[DFT-LDA] MoGeSi in No. 43, (010) face, 4.4 Å film: electronic DOS in a window of about ±0.2 eV centered on the Fermi energy = 0.824 states/eV per atom
[DFT (PBE)] GaNbSi2 in No. 4: electronic DOS in a window of about ±0.2 eV centered on the Fermi energy = 0.330 states/eV per atom
[WC] SrAlSi in No. 187: electronic DOS in a window of about ±0.2 eV centered on the Fermi energy = 0.427 states/eV per atom, average band velocity magnitude at EF = 5.734 10⁵ m/s
[DFT (PBEsol)] HfTiSi4 in Amm2, (010) surface, 7.2 Å film: electronic DOS in a window of about ±0.2 eV centered on the Fermi energy = 0.720 states/eV per atom
[DFT (PBE)] CoAl6 in No. 71, (110) face, 11.3 Å film: electronic DOS in a window of about ±0.2 eV centered on the Fermi energy = 0.458 states/eV per atom
[RPBE] Ni2PAs in No. 12, (010) face, 5.2 Å film: electronic DOS in a window of about ±0.2 eV centered on the Fermi energy = 0.673 states/eV per atom
[PW91] NiCu5, thin (010)-oriented layer, about 11 Å thick, with Au for the outermost Cu: electronic DOS in a window of about ±0.2 eV centered on the Fermi energy = 0.368 states/eV per atom
[DFT (PBE)] L10 NiFe in P4/mmm, (101) surface, 12.1 Å film: electronic DOS in a window of about ±0.2 eV centered on the Fermi energy = 0.790 states/eV per atom, spin polarization ratio near the Fermi energy = -48.46 %, maximum local spin moment = 2.740 Bohr magnetons
[DFT (PBE)] diruthenium phosphide in No. 62, (010) face, 7.7 Å film: electronic DOS in a window of about ±0.2 eV centered on the Fermi energy = 1.102 states/eV per atom
[PBE+D3] TlGaSeTe in P-3m1, sheet, 2 layers: electronic DOS in a window of about ±0.2 eV centered on the Fermi energy = 0.112 states/eV per atom
[r2SCAN+D3(BJ)+SOC] Sn5C4Ge in R3m: electronic DOS in a window of about ±0.2 eV centered on the Fermi energy = 0.113 states/eV per atom
[r2SCAN meta-GGA] PtPdGeSi in No. 31: electronic DOS in a window of about ±0.2 eV centered on the Fermi energy = 0.243 states/eV per atom
[DFT-LDA] HfZrN2 in No. 187, (11-20) face, 7.8 Å film: electronic DOS in a window of about ±0.2 eV centered on the Fermi energy = 0.536 states/eV per atom
[DFT (PBEsol)] LaRuSi3 in No. 107, (100) face, 8.5 Å film: electronic DOS in a window of about ±0.2 eV centered on the Fermi energy = 0.462 states/eV per atom
[PBE+D3(BJ)] tetragonal FeTe in P4/nmm: electronic DOS in a window of about ±0.2 eV centered on the Fermi energy = 0.627 states/eV per atom, average band velocity magnitude at EF = 3.303 10⁵ m/s, spin polarization ratio near the Fermi energy = 21.05 %, maximum local spin moment = 2.001 Bohr magnetons; vs experiment: ordered moment = 2 μB (for Fe, approximate value, slight excess Fe, neutron diffraction)
[r2SCAN meta-GGA] oP10-chromium tetraboride: electronic DOS in a window of about ±0.2 eV centered on the Fermi energy = 0.076 states/eV per atom
[r2SCAN meta-GGA] InSn in P63/mmc, (10-10) surface, 8.0 Å film: electronic DOS in a window of about ±0.2 eV centered on the Fermi energy = 0.565 states/eV per atom
[PBE+D3(BJ)] Ta2PdSe6 in C2/m, sheet, 1 layer: electronic DOS in a window of about ±0.2 eV centered on the Fermi energy = 0.151 states/eV per atom
[DFT (PBEsol)] RuCoGeSi in No. 4, (100) face, 13.9 Å film: electronic DOS in a window of about ±0.2 eV centered on the Fermi energy = 0.598 states/eV per atom, spin polarization ratio near the Fermi energy = -5.52 %, maximum local spin moment = 0.617 Bohr magnetons
[PW91] WMoN2 in No. 194, (11-20) face, 5.7 Å film: electronic DOS in a window of about ±0.2 eV centered on the Fermi energy = 0.582 states/eV per atom
[revPBE] L12 Ni3Pt in No. 221, (111) face, 4.2 Å film: electronic DOS in a window of about ±0.2 eV centered on the Fermi energy = 1.771 states/eV per atom, spin polarization ratio near the Fermi energy = -78.10 %, maximum local spin moment = 0.801 Bohr magnetons
[DFT (PBEsol)] VRh2Sn in No. 139, (100) face, 6.0 Å film: electronic DOS in a window of about ±0.2 eV centered on the Fermi energy = 1.145 states/eV per atom, spin polarization ratio near the Fermi energy = 35.61 %, maximum local spin moment = 1.968 Bohr magnetons
[r2SCAN+rVV10] AgGaSeTe in No. 8: electronic DOS in a window of about ±0.2 eV centered on the Fermi energy = 0.378 states/eV per atom, average band velocity magnitude at EF = 7.139 10⁵ m/s
[DFT (PBEsol)] tin, thin (110)-oriented layer, about 12 Å thick, with Ge for the outermost Sn: electronic DOS in a window of about ±0.2 eV centered on the Fermi energy = 0.677 states/eV per atom